cubic FeSeS(0 0 1) surface (P2_13, #198), film thickness 8.3 Å by r2SCAN+rVV10 => surface energy 1.30 J/m2